Calculated properties

the reaction Al(EtCp)I* → Al(EtCp)* + I* on Al-terminated Ni2Al3(10-11) was studied in optB88-vdW//rev-vdW-DF2 (remark: this method puts whole depositions too far uphill), where its energy change of the surface reaction, each species adsorbed on its own equals -0.24 eV. Within RPBE//rev-vdW-DF2, the reaction N2H4* → 2 NH2* on Ru(10-15) precovered with 2.4 Me-amd per nm² (1.69 nm² cell, Me-amd: N,N'-dimethylacetamidinate) (remark: not checked against measurements) is found to have an energy change of the surface reaction, each species adsorbed on its own of -1.50 eV. The reaction Si-C + HBr → Si-Br + H-C of one molecule with one Si-C bond in amorphous SiOCN containing 11 atomic percent hydrogen (modeled as Si40O40N18C10H14) (one 2.03 Å Si–C bond chosen for a low transition state, attacked Si bonded to 1 O, 1 N and 2 C, leaving C bonded to 4 Si at 99°, 115° and 116° to the bond) was studied in rev-vdW-DF2 on r2SCAN+rVV10 geometries (remark: the same calculation in r2SCAN+rVV10 missed its lab check on reaction energies; the glass is a bond-switching model), where its ΔEr with respect to the isolated gas molecule and the empty glass host (exothermic if < 0) equals 0.15 eV. The reaction Si-O + H2S → Si-SH + H-O of one molecule with one Si-O bond in P2O5-SiO2 glass with an atomic ratio Si:P of 8:1 (model composition Si32P4O74) (arithmetic mean across 3 typical bonds) was studied in r2SCAN on r2SCAN+rVV10 geometries (remark: the same calculation in r2SCAN+rVV10 missed its lab check on reaction energies; the glass is a bond-switching model), where its ΔEr with respect to the isolated gas molecule and the empty glass host (exothermic if < 0) equals 1.64 eV. Within RPBE//rev-vdW-DF2, adsorbed AlH(CH3)2 → adsorbed Al(CH3)2 + adsorbed H on Al/Ni-terminated NiAl(110) bearing 2.4 acac ligands per nm² (1.64 nm² cell, acac: acetylacetonate) (remark: this method puts whole depositions too far uphill; an adsorbed state may be short-lived; the layer rearranges into a lower form than its reference) is found to have an energy change of the surface reaction, each species adsorbed on its own of -0.48 eV. Within rev-vdW-DF2, CH2CHCHCH2* + O* -> CH2CHCHCH* + OH* on Ir (100) (remark: not checked against measurements) is found to have an energy change of the surface reaction, each species adsorbed on its own of -0.32 eV. Rh(CH2CHCH2)2* + O* -> Rh(CH2CHCH2)* + CH2CH(CH2)O* on Rh (100) was studied in optB88-vdW//rev-vdW-DF2 (remark: this method puts whole depositions too far uphill), where its energy change of the surface reaction, each species adsorbed on its own equals 0.45 eV. the N(CH3)2* → CH3NCH2* + H* step on Al-terminated D0₂₃-ZrAl3(110) was studied in r2SCAN+rVV10//rev-vdW-DF2 (remark: not checked against measurements), where its energy change of the surface reaction, each species adsorbed on its own equals 1.07 eV. CH3OH(ads) → CH2OH(ads) + H(ads) on acetylacetonate-covered Mo(110) (2.3 ligands/nm²) (1.75 nm² cell, acac: acetylacetonate) was studied in r2SCAN+rVV10//rev-vdW-DF2 (remark: not checked against measurements; the layer has a lower arrangement that the search missed), where its energy change of the surface reaction, each species adsorbed on its own equals -0.35 eV. Si2H6* dissociation to SiH3SiH2* + H* on the Ni/Si termination of NiSi(111), EtCp-precovered at 1.9 nm⁻² (A = 1.54 nm²) was studied in rev-vdW-DF2 (remark: not checked against measurements), where its energy change of the surface reaction, each species adsorbed on its own equals -1.27 eV. Within RPBE//r2SCAN+rVV10, the etch step (*N)2(*NH)SiF + HF(g) + HF(g) → (*N)2SiF2···*NH2 + HF(g) (HF adding across the Si-N back bond (to *NH), with a second HF as the proton's relay) on Si3N4(0001) (β phase) covered by NH2 at 6.0 per nm² and NH at 6.0 per nm² (cell area 1.50 nm²) (remark: not checked against measurements) is found to have an overall reaction energy, separated reactants to separated products of 0.65 eV, a reaction energy before product desorption, relative to the separated reactants of 0.20 eV and a product desorption energy of 0.45 eV. The reaction Si-N + H2S → Si-SH + H-N of one molecule with one Si-N bond in non-crystalline Si2N2O (one representative 1.75 Å bond, attacked Si coordinated by 1 O and 3 N, leaving N by 3 Si at 87° and 134° to that bond) was studied in PBE0-D3(BJ) on r2SCAN+rVV10 geometries (remark: the same calculation in r2SCAN+rVV10 missed its lab check on reaction energies; a learned potential made the glass; the attacked bond doesn't fully break), where its ΔEr with respect to the isolated gas molecule and the empty glass host (exothermic if < 0) equals 2.37 eV. Within RPBE//r2SCAN+rVV10, the etch step (*O)3SiF + ClF3(g) → (*O)2SiF2 + *OClF2 (ClF3 breaking the Si-O back bond) on amorphous SiO2 surface with a coverage of 4.1 OH/nm² (Si center, neighbors before reaction F (1.59 Å), O (1.60 Å), O (1.61 Å) and O (1.63 Å), scission of the 1.63 Å bond, 1.45 nm² cell) (remark: not checked against measurements; one patch of a glass that a learned potential made; one site of one small amorphous model; the reference surface relaxed to a lower form; the surface is metastable, as it has a lower form) is found to have an energy change on forming the product from the separated reactants at the most favourable site identified of -1.41 eV. Within optB88-vdW//rev-vdW-DF2, splitting of chemisorbed CH3CH2CH2 into adsorbed CH3CH2CH and a hydrogen adatom on Si-terminated Mo5Si3(110) (remark: not checked against measurements) is found to have an energy change of the surface reaction, each species adsorbed on its own of -0.09 eV. the reaction Cu(acac)2* → Cu(CH3C(O)CHC(CH2)O)(acac)* + H* on Al/Cu-terminated θ-CuAl2(101) (acac: acetylacetonate) was studied in RPBE//rev-vdW-DF2 (remark: this method puts whole depositions too far uphill), where its energy change of the surface reaction, each species adsorbed on its own equals 0.52 eV. the elementary step SiClCH3(ad) → CH3(ad) + SiCl(ad) on HfSi(210) terminated by Si atoms (axis order b < c < a) was studied in r2SCAN+rVV10//rev-vdW-DF2 (remark: not checked against measurements), where its energy change of the surface reaction, each species adsorbed on its own equals 0.89 eV.